Calculated properties

- Rb3PoH in R-3m, neutral vacant hydrogen site (Va_H), 35-atom supercell: DFT (PBEsol) total spin moment per cell 1 μB, highest spin moment of any atom 0.019 μB
- TaO2F in Ima2, Mo substituting for Ta, 1 in 8: DFT (PBEsol) (remark: doubtful: the moment doesn't fit the electron count, so bands are partly filled on this k-mesh) total spin moment per cell 0.760 μB, highest spin moment of any atom 0.273 μB
- In5AlN5As in P3m1, neutral vacant indium site (Va_In) (site 4 of 5), 36-atom supercell: r2SCAN+rVV10 (remark: doubtful: a label or description may not fit the structure that was computed) total spin moment per cell 0.123 μB, highest spin moment of any atom 0.020 μB
- wurtzite magnesium selenide, selenium-site carbon (C_Se), 1 out of 24: mBEEF total spin moment per cell 1.998 μB
- Ca2LaTaN4 in Pmn21, Si substituting for N (site 3 of 3), 1 in 16: DFT (r2SCAN) total spin moment per cell 1 μB, highest spin moment of any atom 0.288 μB
- monoclinic hafnium oxide, hafnium-site magnesium (Mg_Hf), 1 out of 8: mBEEF total spin moment per cell 2 μB, highest spin moment of any atom 0.574 μB
- LiPbBr3 in P2_1/m, lead-site copper (Cu_Pb), 1 out of 6: DFT (PBEsol) (remark: doubtful: it relaxed to a cell whose proportions differ from the given one's by over 8%) total spin moment per cell 1 μB, highest spin moment of any atom 0.440 μB
- Hf3N2O3 in Cmc2_1, nitrogen-site carbon (C_N) (3-fold site), 1 out of 8: DFT (r2SCAN) total spin moment per cell 1 μB, highest spin moment of any atom 0.488 μB
- VAl2B2O7 in R32, vanadium-site tungsten (W_V), 1 out of 4: DFT (r2SCAN) total spin moment per cell 11 μB, highest spin moment of any atom 2.449 μB
- Al2SiTe in I-42d, aluminum-site germanium (Ge_Al), 1 out of 16: DFT (PBEsol) (remark: doubtful) total spin moment per cell 0.330 μB, highest spin moment of any atom 0.054 μB
- SrAlSiN3 in P2_1, neutral aluminum-on-strontium antisite defect (Al_Sr), 48-atom supercell: DFT-LDA total spin moment per cell 0.999 μB, highest spin moment of any atom 0.149 μB
- C2NH8Br in P2_1/m, bromine-site selenium (Se_Br), 1 out of 4: r2SCAN+rVV10 total spin moment per cell 1 μB, highest spin moment of any atom 0.504 μB
- Rb2LiLuCl6 in Fm-3m, neutral vacant chlorine site (Va_Cl), 40-atom supercell: PBEsol+D3 total spin moment per cell 1 μB, highest spin moment of any atom 0.468 μB
- CdZnTe2 in P-4m2, neutral Cd-on-Te antisite (next to 4 Cd), 32-atom cell: DFT (PBEsol) (remark: doubtful: the cell isn't fully relaxed) total spin moment per cell 0.772 μB, highest spin moment of any atom 0.079 μB
- KTcCl3 in Cc, S substituting for Cl (site 1 of 6), 1 in 24: DFT-LDA total spin moment per cell 1 μB, highest spin moment of any atom 0.441 μB
- ordered W0.25Mo0.75 in Fm-3m, molybdenum-site iron (Fe_Mo) (next to 8 Mo), 1 out of 24: hybrid DFT (HSE06) (remark: doubtful) total spin moment per cell 2 μB